DFT results

According to r2SCAN, Tc replacing Ti in antiferrodistortive strontium titanium trioxide (M_tot = 0 μ_B at q = +3, M_tot = 1 μ_B at q = +2) (remark: depends on the cell's size; may include a distortion of the host itself) has a ΔQ (+3/+2) of 1.66 amu^½ Å and a largest shift in atomic position between the relaxed +3 and +2 charge states of 0.08 Å.
According to HSE06 on r2SCAN geometries, an O atom (bonded to 1 In and 3 Ga at 1.88 to 2.30 Å) in amorphous 2:3:1 indium-gallium-zinc oxide (no defects, quench #3) (remark: such values missed their lab check; a learned potential made the glass) has an oxygen-17 quadrupolar coupling C_Q of 3.06 MHz.
At the RPBE level, N diffusion along the Σ5 (310)[001] symmetric tilt grain boundary in fcc Ir (remark: the same calculation in r2SCAN missed its lab check) shows a Q along [001] (formation + migration) of 0.82 eV, a Q along [1-30] (formation + migration) of 0.88 eV, an activation energy difference relative to bulk diffusion, along the easiest direction of -1.19 eV and a Qgb − Qv + E_seg (minimum over directions, E_seg < 0 for segregation) of -2.61 eV.
At the DD-r2SCAN level, Pb replacing Zr in baddeleyite (zirconium(IV) oxide) (M_tot = 0 μ_B at q = 0, M_tot = 1 μ_B at q = -1) (remark: one charge is never the lowest (negative U); such values missed their lab check) shows a FWHM at 0 K of the luminescence from electron capture by a centre of charge 0 of 0.62 eV.
According to PBEsol on HSE06 geometries, Sc replacing Mg adjacent to Ga replacing Mg in MgO (magnesium monoxide) in Fm-3m (charge +1, spin 1/2, about C2v symmetry, nucleus: Mg with 6 O at 2.07 to 2.11 Å, 4.24 Å from the atom with the most spin, mean of 2 alike) (remark: this charge is never the stable one; the isotropic part lacks core polarization) has an A_iso(²⁵Mg) of -7.97 MHz and a b(²⁵Mg) = (A∥ − a)/2 of -0.29 MHz.
At the r2SCAN+rVV10 level, one Al adatom on strained Ru(0001) (εxx = εyy = +1.5%) shows a shortest adatom–Ru bond length at the global-minimum site of 2.46 Å, a height above the topmost atom of the clean surface at the most stable adsorption site of 1.80 Å, a net atomic charge from Bader analysis at the most stable site of 1.17 e, an unsigned Hirshfeld spin moment of the adatom in its ground-state adsorption site of 0.00 μB and a ΔE_hcp-fcc of -0.168 eV.
At the r2SCAN level, Pca2₁ Hf₀.₂₅Zr₀.₇₅O₂ with 3.12% Si on the cation sites (no applied stress, random alloy modelled by one Zr₂₄Hf₇SiO₆₄ SQS, single-domain, axis convention: 1 the longest axis, 3 parallel to P on the fluorite-referenced branch) (remark: not checked against measurements) shows an e33 of -1.64 C/m2, an e31 of -2.22 C/m2, an e32 of -1.79 C/m2, an e15 of -0.47 C/m2 and an e24 of 0.88 C/m2.
According to PBEsol, Re_4 on the (101) surface of α-cristobalite SiO₂ bearing 4.9 F atoms per nm² (without surface reaction) (remark: the same calculation in r2SCAN+rVV10 missed its lab check; rests on an intact structure that is metastable against reacting with the surface) has a total energy difference, heaped or upright configuration minus flat-lying configuration of -0.21 eV.
According to r2SCAN on HSE06 geometries, Co replacing Hf in HfSiO₄ (hafnium(IV) silicate) in I4₁/amd (charge 0, spin 5/2, about Cs symmetry, nucleus: Co with 6 O at 1.98 to 2.12 Å, part of the defect and with the most spin) (remark: transition-metal guests' couplings missed their lab check; the orbital term is left out, and may be large; in a test radical the isotropic part was over 25% off the all-electron value) has an isotropic hyperfine coupling constant of ⁵⁹Co of -123 MHz and a ⁵⁹Co dipolar hyperfine term A_dip (A∥ = A_iso + 2A_dip) of 23.0 MHz.
At the HSE06 level, Pb replacing In in zinc-blende indium monoarsenide in F-43m (net charge +1 e) shows an interatomic separation r(Pb-As) for the 4 As atoms closest to Pb of 2.71 Å and a harmonic lead–arsenic stretch constant for the 4 closest arsenic atoms of 5.3 eV/Å².
At the r2SCAN ΔSCF on r2SCAN+rVV10 geometries level, a Ti atom (in C9H21O3Ti; bonded to 3 O, and to O of the surface) of the adsorbed product of the step O-H* + Ti(OiPr)4 → O-Ti(OiPr)3* + iPrOH on Ge(100)-(2×1), with one OH and one H on each dimer, and every OH on the same side of the row (coverage 0.78 per nm²) (remark: its lab check passed, but had no case like this; its calibration, in a metal, may not carry over; the product may have lower forms; less sure, as electrons probably drifted into a level that the hole pulls down; less sure for a transition metal in a compound) shows a Ti 2p3/2 BE (vs. E_vac of the adsorbate-free surface, one-point calibration to experiment) of 461.50 eV.
According to r2SCAN, NbN (niobium(III) nitride) in Fm-3m (under uniaxial tension along [221], all other stress components relaxed) (remark: in r2SCAN the structure is unstable, or nearly so, even before it's strained) has an energy relative to the unstrained structure at 1% tensile strain of 0.7 meV atom⁻¹, an energy relative to the unstrained structure at 2.5% tensile strain of 4.2 meV atom⁻¹, an energy relative to the unstrained structure at 5% tensile strain of 17.0 meV atom⁻¹, an energy relative to the unstrained structure at 6.2% tensile strain of 26.2 meV atom⁻¹, an energy relative to the unstrained structure at 7.5% tensile strain of 36.6 meV atom⁻¹ and an energy relative to the unstrained structure at 8.1% tensile strain of 41.9 meV atom⁻¹.